Simulation summary

We ran r2SCAN meta-GGA on an In atom (bonded to 4 O and 1 H; to 4 O without the defect; 1.85 Å from the defect) at interstitial H (charge -1; as H on metal; nearest metals Zn at 1.7 Å, In at 1.9 Å, Ga at 3.1 Å, Ga at 3.4 Å and Zn at 3.4 Å) in low-density a-InGaZnO4 (ρ = 5.53 g/cm³) (remark: not checked against measurements; a learned potential made the glass; usually not the lowest form at this charge; without the cell's charged background, about 0.2 eV higher per unit of positive charge; with the core hole its sign may differ) and found that its initial-state In 1s binding-energy shift (relative to its element's mean in the defect-free film) is -0.20 eV and its initial-state In 1s binding-energy shift (relative to the same atom without the defect) is -0.44 eV.